DFT results

formula, space group, case, method, remark, A(¹²¹Sb) principal value (smallest in magnitude) [MHz], ¹²¹Sb principal hyperfine coupling constant of intermediate magnitude [MHz], ¹²¹Sb A-tensor eigenvalue with the largest absolute value [MHz]
beta-Si3N4, P6_3/m, "Sb on the N site, charge +1, spin 1/2, on the N site with 3 Si at a mean 1.74 Å, about Cs symmetry, nucleus: Sb with 3 Si at 2.41 to 2.61 Å and 2 N at 2.69 Å, part of the defect and with the most spin", DFT-HSE06, this charge is never the stable one; the isotropic part lacks core polarization, -362, -368, 732